First-principles data

At the DFT (PBEsol) level, monoclinic Pb4SSeTe2 (Cm, no. 8) shows a Debye temperature Θ_D from the average sound velocity of 194.0 K.

At the DFT (PBEsol) level, HfTiN (C2/m) shows a Debye temperature Θ_D from the average sound velocity of 427.7 K.